Calculated properties

r2SCAN molecular dynamics predicts that one impact of a neutral 25 eV Xe atom on (100)-oriented Si slab with a 2×1 reconstruction and every dimer atom singly terminated by Br (normal incidence, b(Br) = 0.93 Å and b(Si) = 0.70 Å, with Br 2.1 Å above the top and Si at it, T_s = 0 K) (remark: one trajectory, not a mean) has a kinetic energy of the remaining atoms at the end of the simulation (559 fs) of 7.01 eV, a potential energy change at the end of the simulation (559 fs) of 9.68 eV and an E_diss (damping into the surrounding solid, end of the 559 fs run) of 5.93 eV. r2SCAN molecular dynamics predicts that one impact of a neutral 15 eV Ar atom on O/Mo(110) (2×1), θ = 0.5 ML, threefold-hollow adsorption (normal incidence, aimed 0.1 Å from the highest atom (O), path passing 0.10 Å from O 1.1 Å above the top and 1.65 Å from Mo at the top, slab at 0 K) (remark: one trajectory, not a mean) has a kinetic energy of the remaining atoms at the end of the simulation (314 fs) of 3.60 eV, a potential energy change at the end of the simulation (314 fs) of 6.94 eV and an E_diss (damping into the surrounding solid, end of the 314 fs run) of 2.76 eV. r2SCAN molecular dynamics predicts that one impact of a neutral 25 eV He atom on pristine W(100) (0 K slab, normal-incidence trajectory whose line lies 1.45 Å from one W at the top and 1.35 Å from another W 1.5 Å under the top) (remark: the total energy wasn't well conserved; one trajectory, not a mean) has a kinetic energy of the remaining atoms at the end of the simulation (409 fs) of 5.80 eV, a potential energy change at the end of the simulation (409 fs) of 13.94 eV and an E_diss (damping into the surrounding solid, end of the 409 fs run) of 5.81 eV. r2SCAN molecular dynamics predicts that one impact of a neutral 25 eV Ar atom on β-Si3N4 (0001) surface with NH2 and NH coverages of 6.0 and 6.0 nm⁻², loaded with 2.7 nm⁻² HCl (0° incidence, aim 0.1 Å from the highest Si atom, line of flight 1.66 Å from H at +4.3 Å and 1.73 Å from N at +3.3 Å relative to the top, T_slab = 0 K) (remark: the total energy wasn't well conserved; one trajectory, not a mean) has a kinetic energy of the remaining atoms at the end of the simulation (377 fs) of 6.46 eV, a potential energy change at the end of the simulation (377 fs) of 5.43 eV and an E_diss (damping into the surrounding solid, end of the 377 fs run) of 12.08 eV. r2SCAN molecular dynamics gives one impact of a neutral 5 eV Cl atom on unterminated amorphous InGaZnO4 (0° incidence, aim 0.1 Å from the highest In atom, line of flight 1.69 Å from O at 0 Å and 0.10 Å from In at −1.2 Å relative to the top, T_slab = 0 K) (remark: one trajectory, not a mean; a learned potential made the glass) a kinetic energy of the remaining atoms at the end of the simulation (236 fs) of 2.36 eV, a potential energy change at the end of the simulation (236 fs) of 2.32 eV and an E_diss (damping into the surrounding solid, end of the 236 fs run) of 0.19 eV. r2SCAN molecular dynamics gives one impact of a neutral 25 eV H atom on two-dimensional WSe2 monolayer (incident along the normal, aimed at a point 0.1 Å from the highest W atom, on a line that passes 1.84 Å from Se at the top and 1.87 Å from Se at the top, slab at 0 K) (remark: one trajectory, not a mean) a kinetic energy of the remaining atoms at the end of the simulation (76 fs) of 0.30 eV, a potential energy change at the end of the simulation (76 fs) of 0.26 eV and an E_diss (damping into the surrounding solid, end of the 76 fs run) of 0.00 eV. r2SCAN molecular dynamics gives one impact of a neutral 50 eV Ar atom on chlorinated monoclinic HfO2(-111), with 2.3 terminal Cl and 6.9 bridging Cl per nm² (incident along the normal, on a line that passes 0.48 Å from Cl 1.1 Å above the top and 1.72 Å from Hf 0.6 Å below the top, slab at 0 K) (remark: one trajectory, not a mean) a kinetic energy of the remaining atoms at the end of the simulation (385 fs) of 13.55 eV, a potential energy change at the end of the simulation (385 fs) of 17.79 eV and an E_diss (damping into the surrounding solid, end of the 385 fs run) of 16.08 eV.